Calculated properties

Calculations on a tantalum interstitial defect (Ta_{i}) in c-BAs with HSE06 yield a r_min(Ta–B), charge state q = +2 of 2.10 angstrom, a r_min(Ta–B), charge state q = +1 of 2.11 angstrom, a r_min(Ta–B), charge state q = 0 of 2.11 angstrom and a r_min(Ta–B), charge state q = -1 of 2.12 angstrom.